First-principles data

Q: What does GLLB-SC give for Ag1 O2 Y1 (No. 194)?
A: The calculated minimum direct gap minus fundamental gap from GLLB-SC is 0.31 eV.

Task: estimate the GLLB-SC result for CaMg2As2 (P-3m1).
Answer: calculated minimum direct gap minus fundamental gap from GLLB-SC 0.49 eV

Task: estimate the GLLB-SC result for Ag1 Cs2 S4 Ta1 (No. 70).
Answer: calculated minimum direct gap minus fundamental gap from GLLB-SC 0.07 eV

Task: estimate the GLLB-SC result for cubic dicalcium stannide (No. 225).
Answer: calculated minimum direct gap minus fundamental gap from GLLB-SC 0.17 eV

Task: estimate the GLLB-SC result for Li3 Mo1 Na1 O5 (No. 2).
Answer: calculated minimum direct gap minus fundamental gap from GLLB-SC 0.02 eV

Task: estimate the GLLB-SC result for tetragonal thallium indium ditelluride.
Answer: calculated minimum direct gap minus fundamental gap from GLLB-SC 0.29 eV

Task: estimate the GLLB-SC result for chalcopyrite BeSiAs2.
Answer: calculated minimum direct gap minus fundamental gap from GLLB-SC 0.00 eV